First-principles data

* initially bare Cu(111), then modified (added H: 4.6 per nm²), recoil ejection of Cu from the surface, kick along the outward normal to the Cu atom, which has 9 Cu-Cu and 2 Cu-H bonds to the surface and lies 0.91 Å below the highest atom, 0.66 nm² cell at 0 K, one trajectory after a recoil of 5.359 eV: r2SCAN molecular dynamics height of the Cu atom above its initial position at 132.06 fs 3.50 angstrom, height of the Cu atom above its initial position at 184.88 fs 4.02 angstrom